formula & space group & case & theory & result \\
\hline
rhombohedral Nb$_2$Sc$_2$CN$_3$ & R-3m, No. 166 & -1% (0001) biaxial strain & DFT-PBEsol & electronic density of states near the Fermi level (within about 0.2 eV) 0.333 states/eV per atom; E(ε) − E(0) 3.816 meV/atom; mean in-plane stress (negative in compression) -5.192 GPa \\
Ag2In2SeS3 & C2 & - & DFT-PBEsol & Hill shear modulus 15.72 GPa; isotropic Young's modulus in the Voigt–Reuss–Hill (VRH) scheme 43.37 GPa; Poisson's ratio (Voigt–Reuss–Hill average) 0.379; isotropic aggregate V$_P$ 3.934 km/s; transverse elastic wave velocity in the polycrystal 1.734 km/s \\